Formula  Symmetry  System  Method  Remark  Result
Co4RuMo  F-43m  -  LDA  doubtful  volume 11.1 Å³ per atom
C7H11NO5  P-1  -  rVV10  doubtful  hole mass (harmonic mean over directions) 6.261 m_e
calcite-type iron borate  -  uniaxial [0001] strain of +2%  LDA  -  net moment 0.00 μB per atom
antiperovskite Li3SeH  -  (111)-plane biaxial strain: -0.5%  DD-RSH-CAM  -  calculated band gap 5.10 eV
ordered Sn2.5Si0.5C2  Cm  -  r²SCAN  -  mean distance from the C site to its 4 nearest neighbours 2.113 Å
Mg5Sr  P6/mmm  -  HSE06  -  lowest optical phonon at the zone centre (negative if imaginary) 69.01 cm⁻¹
CsScS2  P63/mmc  on the lattice of CsTmS2  MACE-MPA-0 (machine-learned potential)  -  bulk modulus 31 GPa
MnTi2F9  P-3m1  -  r²SCAN  -  volume 15.3 Å³ per atom
tantalum disilicide (TaSi2)  C2/m  lattice parameters set to TaAs2 values  r²SCAN  -  mean distance to the nearest neighbour 2.535 Å; mean distance from the Si site to its first shell of neighbours 2.619 Å
SnGe5  P21/m  (001)-plane biaxial strain: +1%  GFN1-xTB (tight binding)  -  volume 25.8 Å³ per atom
VBr2Cl  Ama2  -  rVV10  -  volume 26.4 Å³ per atom
Mn2LaBaS5  P4/mmm  (001)-plane biaxial strain: -0.75%  GGA-PBEsol  -  mean in-plane stress, positive in tension -1.239 GPa
BiSb3Se3  R-3m  -  optPBE-vdW  -  volume 30.5 Å³ per atom
GeSi4C  Imm2  uniaxial [010] strain of +1.6%  PET-OMat-S (machine-learned potential)  -  volume 17.3 Å³ per atom
Ni2AgCu5  C2/m  +2% uniaxial strain along [001]  PET-OMat-S (machine-learned potential)  -  energy relative to the unstrained cell 2.159 meV/atom; uniaxial stress, positive in tension 2.852 GPa
Ni3CoPt4  C2/m  -  PET-OMat-S (machine-learned potential)  -  volume 13.3 Å³ per atom